Calculated properties

Crystal & Space group & Functional & Remark & Electron effective mass m* [m0] \\
\hline
MgCu2TiTe4 & I-4 & PBEsol & doubtful & 0.71 \\